At the hybrid DFT (HSE06) level, S on Si's site near the interface of pseudomorphic Si0.75Ge0.25 on Si(001) (2.1 Å deep on the Si side of interface 1, 4 Si bonds at the site) (remark: one site in one model; this method missed its lab check) shows a transition level above valence band of Si0.75Ge0.25 (+2/+1) of 0.21 eV, a transition level below conduction band of Si0.75Ge0.25 (+2/+1) of 0.70 eV, a transition level above valence band of Si (+2/+1) of 0.48 eV, a transition level below conduction band of Si (+2/+1) of 0.65 eV, a transition level above valence band of Si0.75Ge0.25 (+1/0) of 0.69 eV and a transition level below conduction band of Si0.75Ge0.25 (+1/0) of 0.22 eV. At the harmonic transition-state theory on optB88-vdW//rev-vdW-DF2 level, CHCNH(a) → CHCN(a) + H(a) on CoSi2(110)-Co/Si (remark: the same calculation in rev-vdW-DF2 missed its lab check on barriers) shows a log10 of the forward rate constant in s⁻¹ (200 °C) of 4.5, a log10 of the forward rate constant in s⁻¹ (300 °C) of 6.0, a log10 of the forward rate constant in s⁻¹ (400 °C) of 7.1 and a log10 of the backward rate constant in s⁻¹ (300 °C, per site at unit coverages) of 4.6. According to DFT (r2SCAN), a Co interstitial (Co_i) in zinc blende gallium monophosphide (ground-state configuration along the migration path) (remark: a rival form or path lies close; not checked against measurements) has a relaxation volume (charge +1, Fermi level at the valence band top) of 6.3 Å³ and a relaxation volume (charge +1, Fermi level at the conduction band bottom) of 3.2 Å³. At the RPBE on rescaled r2SCAN geometries level, carbon trapped by the ruthenium vacancy in RuO2 (ruthenia) (P42/mnm, No. 136) (nearest neighbors of C: 3 O) (remark: not checked against measurements; run without spin, though r2SCAN would give the crystal moments) shows a binding energy of interstitial C to the vacancy (positive if they attract, without zero-point energy) of 3.69 eV and a binding energy of interstitial C to the vacancy (positive if they attract, with zero-point energy from r2SCAN) of 3.67 eV. At the DFT (r2SCAN) level, Na on Al's site in Ga3AlP4 (P-43m) (an ordered alloy) (remark: this charge state isn't settled) shows a distance from the Na atom to its nearest neighbour, Ga (charge +4) of 2.51 Å, a displacement of the Na atom from the lattice site (charge +4) of 2.45 Å, a distance from the Na atom to its nearest neighbour, P (charge -1) of 2.58 Å, a displacement of the Na atom from the lattice site (charge -1) of 0.28 Å, a distance from the Na atom to its nearest neighbour, P (charge -2) of 2.55 Å and a displacement of the Na atom from the lattice site (charge -2) of 0.02 Å. According to HSE06 on r2SCAN geometries, a Zn atom (bonded to 4 O at 1.91 to 2.02 Å) in amorphous Ga-Zn oxide (Ga:Zn = 1:5) (defect-free, quenched sample 5) (remark: such values missed their lab check; a learned potential made the glass; the sign means little, as η is near 1) has a quadrupole coupling C_Q of ⁶⁷Zn of -23.0 MHz. At the RPBE + transition-state theory with a kT/h prefactor level, an As dangling bond (backed by two Ga and one In) near the interface of Al2O3 on In0.5Ga0.5As(110) (1.0 Å into the In0.5Ga0.5As from interface 1, the upper (110) face of In0.5Ga0.5As against Al2O3, total charge 0, reaction: among the atoms of As• + HF, a step that breaks As-H and forms As-H) (remark: one path at one site in one model; a more direct path may be much lower; not checked against measurements) shows a log10 of the zero-point-corrected reverse rate per second (at 125 °C) of -12.4 and a log10 of the zero-point-corrected reverse rate per second (at 400 °C) of -1.8. According to rev-vdW-DF2, the band of the antisymmetric C-H stretch of CH3 bonded to Si (5 modes per cell) at the reacting site after the step SiMe3Cl → SiMe3* + Cl* on clean alpha-Al2O3 (0001) (supercell cross-section 1.4 nm²) (remark: other bonds also changed, which the equation doesn't show; the product may have lower forms) has a mean length of the stretching bonds of 1.101 Å. At the DFT (r2SCAN) level, a Zn atom (bonded to 4 O; to 5 O without the defect; 2.28 Å from the defect) at an O vacancy (charge +2; the missing O was bonded to 1 In, 1 Ga and 2 Zn; nearest metals Zn at 2.1 Å, Zn at 2.3 Å, Ga at 2.3 Å, In at 2.6 Å and Ga at 2.9 Å) in amorphous In-Ga-Zn oxide (In:Ga:Zn = 1:1:4) (remark: such values missed their lab check; a learned potential made the glass) shows a quadrupole coupling C_Q of ⁶⁷Zn of 15.5 MHz and a field-gradient asymmetry η of 0.88. At the DFT (r2SCAN) level, polar orthorhombic (Pca21) HfO2 with Sc on 3.12% of the cation sites and H on 1.56% of the anion sites (stress-free, one quasi-random Hf31ScO63H cell, lowest unconstrained path found for polarization reversal in 32 formula units) (remark: not checked against measurements) shows a switching barrier of 63.8 meV per formula unit. According to DD-PBE0 on HSE06 geometries, the vacancy-B pair (V_As–B_Ga) in zinc blende gallium monoarsenide (charge 0, spin 1/2, about Cs symmetry, nucleus: Ga with 3 As at 2.50 to 2.62 Å and 1 Ga at 2.86 Å, 4.15 Å from the atom with the most spin, mean of 2 alike) (remark: this charge is never the stable one) has a net spin on the atom (in its Voronoi cell) of 0.012 electrons. At the r2SCAN+rVV10 level, the etch step (*Si)GeF3 + HF(g) → *SiH + GeF4(g) (HF breaking the last Ge-Si back bond; once the site has reacted with 2 HF) on Si0.5Ge0.5(100)-2×1 with one H saturating the dangling bond of each dimer atom (reaction site: Ge, initial bonds to F: 1.73, 1.75 and 1.75 Å, to Si: 2.39 Å, bond broken: 2.39 Å, cell area: 1.22 nm²) (remark: may include the relief of strain in an etched pit; one random arrangement of the alloy) shows a change in the cell's outward dipole (after the step, with any gaseous product gone, from the surface before the step) of 0.39 e Å.